{"formula": "Mn3Sn", "sg": "P63/mmc", "case": "(0001) surface, 6.4 Å film", "xc": "vdW-DF-C09", "net magnetic moment μ [Bohr magnetons per atom]": 1.41}